Calculated properties

HSE06 with spin–orbit coupling gives AlP0.5625As0.4375/Al0.0625Ga0.9375As0.6875P0.3125, strained to GaAs (001) a conduction band offset Ec(second layer) − Ec(first layer) of 0.350 eV, a valence band offset Ev(first layer) − Ev(second layer) of -0.636 eV, a calculated Eg(first layer) of 1.902 eV and a calculated Eg(second layer) of 1.616 eV.
r²SCAN+rVV10 with HSE06 band edges predicts that hexagonal ZnO (11-20) contacted by TaN (11-20) (P-6m2) (remark: this method failed a lab check: a barrier's change between two metals on one substrate) has an electron injection barrier of -0.05 eV and a hole injection barrier of 2.57 eV.